Calculated properties

PBEsol ΔSCF on r²SCAN+rVV10 geometries predicts that a surface Ta atom (bonded to 10 Ta, and to 2 C and O of the adsorbate; level with the adsorbate-free surface's top heavy atom) beside the adsorbed product of the step W(CO)5* → W(CO)4* + CO* (earlier: W(CO)6 dissociates at its bond to CO) on bare Ta(110) slab (at a coverage of 0.81/nm²) (remark: its lab check passed, but had no case like this; the product may have lower forms) has a core-level Ta 4f7/2 binding energy (from the Fermi level, calibrated to one measured line) of 22.07 eV and a core-level Ta 4f7/2 binding-energy shift (relative to the substrate's own line) of 0.50 eV.